We ran r2SCAN+rVV10, against HSE06's band edges on B_C in C3KN3O4 (space group C2/c) and found that its dopant acceptor level above the VBM is 2.57 eV and its depth of the defect's deepest level from the nearer band edge is 1.75 eV.